Relaxed structures from a DFT study of gaseous Mg(NEtMe)2; name: bis(ethylmethylamido)magnesium

They can include metastable forms and fragments. An ion may have rearranged or come apart. Learned potentials proposed many of the starting structures.

The neutral form of Mg(NEtMe)2 (6 C, 16 H, 1 Mg and 2 N atoms, singlet), relaxed in ωB97X-D3(BJ):
25
pbc="F F F"
Mg 0 -0.003 0.003
C 1.907 1.116 1.602
C 0.641 1.884 1.977
N -0.477 1.399 1.198
C -1.708 2.086 1.498
H 2.152 1.251 0.53
H 1.792 0.033 1.81
H 2.792 1.446 2.165
H 0.82 2.97 1.812
H 0.463 1.771 3.069
H -2.008 1.98 2.563
H -1.649 3.177 1.295
H -2.538 1.689 0.889
C -1.903 -1.103 -1.613
C -0.641 -1.883 -1.977
N 0.476 -1.405 -1.193
C 1.704 -2.098 -1.489
H -1.776 -0.021 -1.821
H -2.786 -1.425 -2.184
H -2.158 -1.235 -0.543
H -0.83 -2.966 -1.81
H -0.456 -1.774 -3.069
H 2.533 -1.708 -0.874
H 1.639 -3.19 -1.289
H 2.011 -1.991 -2.552

The cation of Mg(NEtMe)2 (6 C, 16 H, 1 Mg and 2 N atoms, charge +1, doublet), relaxed in ωB97X-D3(BJ):
25
pbc="F F F"
Mg -0.07 -0.065 -0.077
C 1.826 1.029 1.521
C 0.623 1.85 1.969
N -0.556 1.451 1.23
C -1.771 2.16 1.521
H 2.055 1.189 0.45
H 1.682 -0.05 1.718
H 2.736 1.313 2.067
H 0.786 2.935 1.819
H 0.42 1.723 3.05
H -1.979 2.137 2.606
H -1.653 3.225 1.243
H -2.62 1.735 0.969
C -1.827 -1.061 -1.533
C -0.599 -1.871 -1.955
N 0.553 -1.42 -1.192
C 1.777 -2.12 -1.511
H -1.689 0.024 -1.748
H -2.748 -1.339 -2.064
H -2.061 -1.213 -0.454
H -0.81 -2.946 -1.789
H -0.448 -1.743 -3.046
H 2.613 -1.736 -0.904
H 1.699 -3.207 -1.315
H 2.06 -1.999 -2.575

The anion of Mg(NEtMe)2 (6 C, 16 H, 1 Mg and 2 N atoms, charge -1, doublet), relaxed in ωB97X-D3(BJ):
25
pbc="F F F"
Mg -0.465 -1.139 1.133
C 1.602 1.31 0.631
C 0.267 1.838 1.151
N -0.608 0.789 1.595
C -1.754 1.336 2.265
H 1.453 0.592 -0.191
H 2.142 0.78 1.434
H 2.245 2.13 0.266
H -0.201 2.467 0.347
H 0.475 2.563 1.978
H -1.485 1.975 3.143
H -2.388 1.983 1.607
H -2.409 0.531 2.647
C -1.105 -0.079 -1.863
C 0.034 -1.097 -1.891
N 0.213 -1.759 -0.63
C 1.145 -2.844 -0.756
H -0.942 0.679 -1.081
H -1.207 0.438 -2.834
H -2.061 -0.582 -1.639
H -0.177 -1.836 -2.704
H 0.968 -0.574 -2.232
H 1.258 -3.381 0.204
H 0.83 -3.604 -1.514
H 2.17 -2.518 -1.065
